Al2SeS [P-6m2, no. 187] (in the Ga2SeS lattice) was studied in PBE+D3(BJ), where its lowest optical phonon at the zone centre (negative if imaginary) equals 30.89 cm⁻¹, its mean electronic relative permittivity equals 6.519, its long-wavelength refractive index (mean over directions) equals 2.553 and its birefringence (extraordinary less ordinary index) equals -0.254.